We ran r²SCAN on an O atom (bonded to 2 In and 2 Zn; 2.93 Å from the defect) at an O vacancy (charge 0; the missing O was bonded to 3 In; nearest metals In at 1.9 Å, In at 1.9 Å, In at 2.3 Å, Zn at 3.5 Å and Zn at 3.5 Å) in amorphous oxide with a metal composition of In:Ga:Zn = 3:1:2 (remark: such values missed their lab check; a learned potential made the glass) and found that its ¹⁷O quadrupole coupling constant (C_Q) is 2.67 MHz and its electric field gradient asymmetry parameter is 0.49.
When an O atom (bonded to 2 In and 2 Zn; 3.02 Å from the defect) at an O vacancy with one H 2.9 Å away (charge -1; as H on metal; the missing O was bonded to 2 Ga and 1 Zn; the metals nearest to the vacant site are In at 2.1 Å, In at 2.1 Å, Zn at 2.2 Å, Zn at 3.3 Å and Ga at 3.4 Å) in amorphous In-Ga-Zn oxide (In:Ga:Zn = 2:1:2) is calculated with r²SCAN (remark: such values missed their lab check; a learned potential made the glass; it may ionize in a larger cell; metals trap two of the electrons, and in HSE06 such forms are almost never as stable as charge +1; includes a lasting rearrangement of the glass), the ¹⁷O quadrupole coupling constant (C_Q) is -3.10 MHz and the electric field gradient asymmetry parameter is 0.17.
We ran LAK on r2SCAN geometries on an O atom (bonded to 3 In and 1 Ga; 3.46 Å from the defect) at interstitial H (charge -1; as H on metal; nearest metals In at 1.8 Å, In at 1.9 Å, In at 2.7 Å, In at 3.0 Å and Zn at 3.2 Å) in amorphous oxide with a metal composition of In:Ga:Zn = 3:2:1 (remark: such values missed their lab check; a learned potential made the glass; usually not the lowest form at this charge) and found that its ¹⁷O quadrupole coupling constant (C_Q) is 2.28 MHz.
We ran LAK on r2SCAN geometries on an O atom (bonded to 2 In and 1 Ga; 2.93 Å from the defect) at an O vacancy (charge 0; the missing O was bonded to 2 Ga and 1 Zn; nearest metals Ga at 1.6 Å, Zn at 1.7 Å, Ga at 2.2 Å, Ga at 2.6 Å and In at 3.3 Å) in amorphous oxide with a metal composition of In:Ga:Zn = 1:4:1 (remark: such values missed their lab check; a learned potential made the glass) and found that its ¹⁷O quadrupole coupling constant (C_Q) is 5.56 MHz.
We ran r²SCAN on an O atom (bonded to 2 In and 2 Zn; 3.69 Å from the defect) at an O vacancy (charge 0; the missing O was bonded to 4 Zn; nearest metals Zn at 1.7 Å, Zn at 1.7 Å, Zn at 1.8 Å, Zn at 2.4 Å and Zn at 3.2 Å) in amorphous In-Zn-O with In:Zn = 1:5 (remark: such values missed their lab check; a learned potential made the glass) and found that its ¹⁷O quadrupole coupling constant (C_Q) is 2.71 MHz and its electric field gradient asymmetry parameter is 0.15.
When an O atom (bonded to 1 In and 2 Zn; 3.73 Å from the defect) at an O vacancy holding two H (charge +2; as one H on metal and a hydroxyl; the missing O was bonded to 2 In and 2 Zn; nearest metals In at 2.1 Å, Zn at 2.1 Å, Zn at 2.4 Å, In at 2.8 Å and Zn at 3.0 Å) in amorphous In-Zn oxide (In:Zn = 1:2) is calculated with r²SCAN (remark: such values missed their lab check; a learned potential made the glass), the ¹⁷O quadrupole coupling constant (C_Q) is -3.00 MHz and the electric field gradient asymmetry parameter is 0.57.
When an O atom (bonded to 1 Ga and 3 Zn at 1.84 to 2.34 Å) in amorphous Ga-Zn oxide (Ga:Zn = 1:2) (defect-free, quenched sample 4) is calculated with LAK on r2SCAN geometries (remark: such values missed their lab check; a learned potential made the glass), the ¹⁷O quadrupole coupling constant (C_Q) is -2.51 MHz.
We ran r²SCAN on an O atom (bonded to 1 In and 2 Zn; to 2 In and 2 Zn without the defect; 3.85 Å from the defect) at interstitial H (charge -1; as a hydroxyl; nearest metals Ga at 2.4 Å, Zn at 2.5 Å, In at 2.6 Å, In at 2.8 Å and In at 2.9 Å) in amorphous In-Ga-Zn oxide (In:Ga:Zn = 3:1:1) (remark: such values missed their lab check; a learned potential made the glass; it may ionize in a larger cell; metals trap two of the electrons, and in HSE06 such forms are almost never as stable as charge +1; includes a lasting rearrangement of the glass; the sign means little, as η is near 1) and found that its ¹⁷O quadrupole coupling constant (C_Q) is 1.90 MHz and its electric field gradient asymmetry parameter is 0.98.
We ran LAK on r2SCAN geometries on an O atom (bonded to 1 Ga and 2 Zn at 1.80 to 1.96 Å) in amorphous Ga-Zn-O with Ga:Zn = 1:1 (pristine structure from quench run 4) (remark: such values missed their lab check; a learned potential made the glass) and found that its ¹⁷O quadrupole coupling constant (C_Q) is 5.16 MHz.
We ran HSE06 on r2SCAN geometries on an O atom (bonded to 2 In and 1 Ga; 3.08 Å from the defect) at an O vacancy (charge +2; the missing O was bonded to 1 In and 2 Ga; nearest metals Ga at 1.9 Å, In at 2.2 Å, Ga at 2.3 Å, Ga at 3.2 Å and Ga at 3.3 Å) in amorphous In-Ga-O with In:Ga = 1:5 (remark: such values missed their lab check; a learned potential made the glass) and found that its ¹⁷O quadrupole coupling constant (C_Q) is 4.84 MHz.
When an O atom (bonded to 3 Ga at 1.88 to 1.95 Å) in amorphous Ga-Zn-O with Ga:Zn = 5:1 (pristine structure from quench run 3) is calculated with LAK on r2SCAN geometries (remark: such values missed their lab check; a learned potential made the glass), the ¹⁷O quadrupole coupling constant (C_Q) is 4.26 MHz.
When an O atom (bonded to 1 In and 2 Zn; 3.79 Å from the defect) at interstitial H (charge -1; as a hydroxyl; nearest metals Ga at 2.4 Å, Ga at 2.7 Å, Ga at 2.7 Å, Zn at 2.7 Å and Zn at 2.7 Å) in amorphous oxide with a metal composition of In:Ga:Zn = 1:3:2 is calculated with HSE06 on r2SCAN geometries (remark: such values missed their lab check; a learned potential made the glass; metals trap two of the electrons, and in HSE06 such forms are almost never as stable as charge +1; includes a lasting rearrangement of the glass), the ¹⁷O quadrupole coupling constant (C_Q) is 5.77 MHz.